First-principles data

At the HSE06 (relaxed in HSE06) level, interstitial hydrogen in low-density amorphous InGaZnO4 (5.53 g/cm³) (168-atom sample no. 5) (remark: a learned potential made the glass; the activation energy is too high, to judge by measurements) shows a long-range E_m from the lowest-energy site in the +1 charge state of 1.54 eV.